Simulation summary

GGA-PBEsol predicts that TaNbN2 (space group P-6m2) has a density of states within about 0.4 eV of the Fermi level of 0.193 states/eV per atom.

GGA-PBE gives zinc-blende gallium bismide (space group F$\bar{4}$3m, No. 216) a density of states within about 0.4 eV of the Fermi level of 0.132 states/eV per atom.

rSCAN gives a nitrogen-on-carbon substitution (4-fold site) in Al3 C3 In1 (space group P$\bar{6}$m2, No. 187) (16.7% N) a density of states within about 0.4 eV of the Fermi level of 0.207 states/eV per atom.

GFN1-xTB (tight binding) predicts that a neutral Ti vacancy in TiMoS4 (space group P-6m2) (24-atom cell) (remark: doubtful: it relaxed to a cell whose proportions differ from the given one's by over 8%) has a density of states within about 0.4 eV of the Fermi level of 0.177 states/eV per atom.

r²SCAN predicts that a silver-on-iridium substitution (site 2 of 2) in Ir3 Pa1 (space group P4/mmm, No. 123) (under +2.4% of biaxial strain in the (001) plane, 1 in 24) has a density of states within about 0.4 eV of the Fermi level of 0.518 states/eV per atom.

AM05 predicts that a neutral La vacancy (next to 2 Au, 8 Pt and 8 Si) in La2Pt3AuSi4 (space group C2) (30-atom cell) has a density of states within about 0.4 eV of the Fermi level of 0.413 states/eV per atom.

GGA-PBEsol predicts that a platinum-on-gold substitution in Au1 Mg5 (space group R32, No. 155) (1 in 4) (remark: doubtful) has a density of states within about 0.4 eV of the Fermi level of 0.347 states/eV per atom.

LDA gives Al2 As2 In2 P1 Sb1 (space group Cmmm, No. 65) a density of states within about 0.4 eV of the Fermi level of 0.444 states/eV per atom.

r²SCAN gives Ti2RuCN2 (space group Imm2) a density of states within about 0.4 eV of the Fermi level of 0.178 states/eV per atom.

GGA-PBEsol predicts that Ta substituting for Zr in HfZr (space group P-6m2) (under +2% of biaxial strain in the (0001) plane, 1 in 18) has a density of states within about 0.4 eV of the Fermi level of 0.999 states/eV per atom.

GGA-PBEsol predicts that K2WCl6 (space group Fm-3m) has a density of states within about 0.4 eV of the Fermi level of 0.770 states/eV per atom and a highest zone-centre vibration of the computed cell of 356.9 cm⁻¹.

revTPSS predicts that the neutral boron vacancy in AlB2-type manganese diboride (24-atom cell) has a density of states within about 0.4 eV of the Fermi level of 0.310 states/eV per atom, a net spin moment of the cell of 0.000 μB and a largest spin moment on one atom of 2.283 μB.

GGA-PBE predicts that As2 Ir2 La1 (space group Cmme, No. 67) has a density of states within about 0.4 eV of the Fermi level of 0.540 states/eV per atom.

r2SCAN+rVV10 predicts that the neutral sulfur vacancy in S1 Se5 Ti2 Zr1 (space group P3m1, No. 156) (36-atom cell) has a density of states within about 0.4 eV of the Fermi level of 0.306 states/eV per atom.

GGA-PBE predicts that FePtSb (space group P-62m) has a density of states within about 0.4 eV of the Fermi level of 1.089 states/eV per atom, a spin polarisation near the Fermi level of -59.15 % and a largest spin moment on one atom of 2.646 μB.

GGA-PBEsol predicts that a chlorine-on-phosphorus substitution in C1 P1 Ti1 W1 (space group R3m, No. 160) (1 in 7) has a density of states within about 0.4 eV of the Fermi level of 0.473 states/eV per atom.

revTPSS predicts that Zr substituting for Li in CsCl-type LiHg (space group Pm-3m) (1 in 16) has a density of states within about 0.4 eV of the Fermi level of 0.390 states/eV per atom.

GGA-PBE predicts that ordered Sn$_{0.1}$Ge$_{0.7}$Si$_{0.2}$ (space group Cm, No. 8) has a density of states within about 0.4 eV of the Fermi level of 0.060 states/eV per atom.

r²SCAN gives Ge2 Nb1 Si2 Ti3 (space group Pmmm, No. 47) a density of states within about 0.4 eV of the Fermi level of 0.540 states/eV per atom.

GGA-PBEsol gives Be3 Ga1 (space group P$\bar{6}$m2, No. 187) (remark: doubtful) a density of states within about 0.4 eV of the Fermi level of 0.237 states/eV per atom.

GGA-PBE gives the neutral tantalum vacancy in ordered Ta$_{0.5}$Nb$_{0.5}$Co$_2$ (space group F$\bar{4}$3m, No. 216) (24-atom cell) a density of states within about 0.4 eV of the Fermi level of 1.392 states/eV per atom, a spin polarisation near the Fermi level of -0.34 %, a net spin moment of the cell of 0.104 μB and a largest spin moment on one atom of 0.017 μB.

rev-vdW-DF2 gives NbW2MoS8 (space group P3m1) a density of states within about 0.4 eV of the Fermi level of 0.205 states/eV per atom.

LDA predicts that neutral carbon on the silicon site in C2 Nb1 Si1 (space group P6$_3$mc, No. 186) (32-atom cell) has a density of states within about 0.4 eV of the Fermi level of 0.391 states/eV per atom.

LAK gives an antimony-on-silicon substitution (next to 2 Mo, 6 Si, 3 Ti and 1 W) in Mo1 Si4 Ti2 W1 (space group Pmm2, No. 25) (6.25% Sb) a density of states within about 0.4 eV of the Fermi level of 0.433 states/eV per atom.